Simulation summary

Ru(CH3NC(CH3)NCH2)(Me-amd) adsorbed on Ru(10-11), Me-amd: N,N'-dimethylacetamidinate by rev-vdW-DF2 => shortest bond from adsorbate Ru to surface Ru 2.58 Å, shortest bond from adsorbate C to surface Ru 2.13 Å, shortest bond from adsorbate N to surface Ru 2.03 Å, longest Ru-N bond length within the adsorbate 2.12 Å, longest C-N bond length within the adsorbate 1.48 Å, C-C bond length within the adsorbate 1.51 Å